At the PET-MAD-S 1.6 (machine-learned potential) level, AlBi2S4I (space group C2/m) (remark: without LO-TO splitting) shows a highest phonon wavenumber at q = 0 (without LO–TO splitting) of 396 cm-1.

According to EAM (force field), MgPd4Au4 (space group I4/mmm) (remark: without LO-TO splitting) has a highest phonon wavenumber at q = 0 (without LO–TO splitting) of 306 cm-1.